Computed values

| Formula | Case | Theory | Remark | Result |
|---|---|---|---|---|
| reaction Ni(tmeda)Cl2* → Ni(CH3N(CH3)CH2CHN(CH3)CH3)Cl2* + H* on Al/Ni-terminated NiAl(110) precovered with 3.0 CH3CH(CH2)CH3 per nm² | 1.64 nm² cell, tmeda: tetramethylethylenediamine | harmonic transition-state theory on optB88-vdW//rev-vdW-DF2 | the same calculation in rev-vdW-DF2 missed its lab check on clean surfaces' barriers; the layer rearranges into a higher form than its reference, and a lower one may exist; may be too fast, as any rise to the separated fragments isn't counted | log10 of the forward rate constant in s⁻¹ at 200 °C -13.5; log10 of the forward rate constant in s⁻¹ at 300 °C -9.0; log10 of the forward rate constant in s⁻¹ at 400 °C -5.8; log10(reaction probability per collision from the gas) at 300 °C, site blocking by the layer ignored -12.2 |
| Zr(CH₃CH(CH₂)CH₃)Br₃(ads) → ZrBr₃(ads) + CH₃CH(CH₂)CH₃(ads) on D0₂₃ ZrAl₃(110) (Al-terminated) | - | harmonic transition-state theory on r2SCAN+rVV10//rev-vdW-DF2 | the same calculation in rev-vdW-DF2 missed its lab check on barriers | log10 of the forward rate constant in s⁻¹ at 200 °C 8.0; log10 of the forward rate constant in s⁻¹ at 300 °C 9.0; log10 of the forward rate constant in s⁻¹ at 400 °C 9.7; log10 k_b (s⁻¹ per site, unit coverages) at 300 °C 11.5 |
| reaction Mo((CH3)3CN)2(N(CH3)2)2* + H* → Mo((CH3)3CN)2(N(CH3)2)* + HN(CH3)2* on Mo(321) precovered with 7.8 H per nm² | slab cell with a surface area of 1.67 nm² | harmonic transition-state theory on rev-vdW-DF2 | this method missed its lab check on clean surfaces' barriers; the barrier may be too low, as DFT didn't follow the whole path; DFT didn't follow the whole path; may be too fast, as any rise to the separated fragments isn't counted | log10(k_f/s⁻¹) at 200 °C, per site at unit coverages -1.4; log10(k_f/s⁻¹) at 300 °C, per site at unit coverages 1.2; log10(k_f/s⁻¹) at 400 °C, per site at unit coverages 3.0 |
| the reaction CHC(C)N* → CHCC* + N* on Co/Si-terminated CoSi2(110) | - | harmonic transition-state theory on RPBE//rev-vdW-DF2 | - | log10 of the forward rate constant in s⁻¹ at 200 °C -0.5; log10 of the forward rate constant in s⁻¹ at 300 °C 2.0; log10 of the forward rate constant in s⁻¹ at 400 °C 3.7; log10 k_b (s⁻¹ per site, unit coverages) at 300 °C 7.8 |